First-principles data

Q: What does TASK give for a Si dangling bond (backed by three N) after F addition, near the interface of Si₃N₄ on the polar faces of Al₀.₂₅Ga₀.₇₅N (interface 2, Al₀.₂₅Ga₀.₇₅N (0001̄) (N face)/amorphous Si₃N₄, d = 1.0 Å into the Si₃N₄) (remark: one site in one model; shallow levels aren't counted; a lower structure may be missing; the carrier is trapped on other atoms nearby)?
A: The equilibrium charge state with E_F = E_VBM of Al₀.₂₅Ga₀.₇₅N is 1 e and the stable defect charge state at E_F = E_C of Al₀.₂₅Ga₀.₇₅N is 0.00 e.